AgAuCu2In2 (P-6m2, #187) by PBEsol -> calculated E_gap 0.0 eV